First-principles data

formula; space group; system; method; remark; result
ordered Hf0.5Zr0.5S2; P2/m; -1% [010] uniaxial strain; rVV10; -; "energy relative to the unstrained cell 0.931 meV/atom; uniaxial stress, positive in tension -1.296 GPa"
ordered Cd0.6Hg0.4Se; I-4m2; +1% [100] uniaxial strain; MACE-MPA-0+D3(BJ) (machine-learned potential); -; "energy relative to the unstrained cell 0.271 meV/atom; uniaxial stress, positive in tension 0.292 GPa"
CsRbOsO2F4; Cm; (001) plane strained biaxially by +1.5%; SOGGA11; -; "energy relative to the unstrained cell 0.525 meV/atom; mean in-plane stress, positive in tension 0.511 GPa"
V2Al3; C2/m; -1% [001] uniaxial strain; PET-OMAD-S (machine-learned potential); -; "energy relative to the unstrained cell 0.644 meV/atom; uniaxial stress, positive in tension -1.514 GPa"
Al4NAs3; Amm2; (001) plane strained biaxially by +1%; DFT-r2SCAN; -; "energy relative to the unstrained cell 1.394 meV/atom; mean in-plane stress, positive in tension 1.164 GPa"
MgZn2S2Se; I-4m2; sheared by +1.5% between the [110] and [001] axes; DFT-r2SCAN; -; "energy relative to the unstrained cell 0.550 meV/atom; shear stress 0.565 GPa"
MgCu2SiS4; Pmn21; +1.5% biaxial strain in the (001) plane; DFT-PBEsol; -; "energy relative to the unstrained cell 3.667 meV/atom; mean in-plane stress, positive in tension 2.123 GPa"
BaMg2SeS2; Immm; -3% uniaxial strain along [001]; DFT-PBEsol; -; "energy relative to the unstrained cell 6.072 meV/atom; uniaxial stress, positive in tension -2.796 GPa"
Ba4GeP; P4/mmm; +1.8% shear strain between [110] and [001]; MACE-MPA-0 (machine-learned potential); -; "energy relative to the unstrained cell 0.245 meV/atom; shear stress 0.108 GPa"
Rb2NaInF6; I4/m; (110) plane strained biaxially by +2.4%; DFT-r2SCAN; doubtful; "energy relative to the unstrained cell 5.099 meV/atom; mean in-plane stress, positive in tension 1.964 GPa"
Cd2Zn3S3Se2; Imm2; (010) plane strained biaxially by +3%; optB88-vdW; -; "energy relative to the unstrained cell 12.85 meV/atom; mean in-plane stress, positive in tension 3.005 GPa"
PdPbF6; R-3; (0001) plane strained biaxially by -2%; DFT-r2SCAN; -; "energy relative to the unstrained cell 1.164 meV/atom; mean in-plane stress, positive in tension -0.649 GPa"
CdSnSiO5; C2/c; -2.4% [001] uniaxial strain, lateral dimensions fixed; r2SCAN+SOC; -; "energy relative to the unstrained cell 4.905 meV/atom; uniaxial stress, positive in tension -5.484 GPa"
Pb2Sb2O4BrCl; Amm2; +1.6% [001] uniaxial strain, lateral dimensions fixed; BEEF-vdW; -; "energy relative to the unstrained cell 0.493 meV/atom; uniaxial stress, positive in tension 0.677 GPa"
Cu2HgGeTe2SSe; Cm; +2.4% [001] uniaxial strain; DFT-HSE06; -; "energy relative to the unstrained cell 3.024 meV/atom; uniaxial stress, positive in tension 1.621 GPa"
YSc3In2N6; P3m1; +1.5% biaxial strain in the (10-10) plane; DFT-PBEsol; -; "energy relative to the unstrained cell 6.748 meV/atom; mean in-plane stress, positive in tension 5.784 GPa"
tetragonal barium tungstate; -; (001) plane strained biaxially by +2%; PET-OMat-S (machine-learned potential); -; "energy relative to the unstrained cell 4.065 meV/atom; mean in-plane stress, positive in tension 1.775 GPa"
Ag2ZnPbS4; I-4; (001) plane strained biaxially by -1%; r2SCAN+rVV10; -; "energy relative to the unstrained cell 0.654 meV/atom; mean in-plane stress, positive in tension -0.453 GPa"
ZrAl3-type Pd3In; -; +1% [001] uniaxial strain; PET-OMat-S (machine-learned potential); -; "energy relative to the unstrained cell 0.349 meV/atom; uniaxial stress, positive in tension 0.671 GPa"
Cs4Sn3PbSb4; P3m1; (10-10) plane strained biaxially by -2.4%; DFT-PBEsol; -; "energy relative to the unstrained cell 5.022 meV/atom; mean in-plane stress, positive in tension -0.842 GPa"
barium hexafluorotitanate; R-3m; +2.4% [11-20] uniaxial strain; r2SCAN+D3(BJ); -; "energy relative to the unstrained cell 2.117 meV/atom; uniaxial stress, positive in tension 1.931 GPa"
ordered Ge0.375Si0.625; R3m; -0.8% [0001] uniaxial strain; DFT-r2SCAN; -; "energy relative to the unstrained cell 0.761 meV/atom; uniaxial stress, positive in tension -1.450 GPa"
half-Heusler ZrCoBi; -; +1% [110] uniaxial strain; DFT-PBEsol; -; "energy relative to the unstrained cell 0.969 meV/atom; uniaxial stress, positive in tension 1.609 GPa"
indium(III) oxide; Pbcn; (001) biaxial strain, ε_∥ = +4.5%, ε_⊥ = 0; MACE-MPA-0 (machine-learned potential); -; "energy relative to the unstrained cell 52.17 meV/atom; mean in-plane stress, positive in tension 13.10 GPa"